compound, space group, system, method, remark, ¹⁴N isotropic hyperfine coupling constant [MHz], axial part b of the ¹⁴N hyperfine interaction (A∥ = a_iso + 2b) [MHz]
wurtzite AlN, P63mc, "Ge on Al's site next to Y on Al's site, charge 0, spin 1/2, about C1 symmetry, nucleus: N with 3 Al at 1.87 to 1.92 Å and 1 Ge at 1.95 Å, 1.95 Å from the atom with the most spin", r2SCAN on HSE06 geometries, this charge is never the stable one; in a test radical the isotropic part was over 25% off the all-electron value, 67.4, 5.84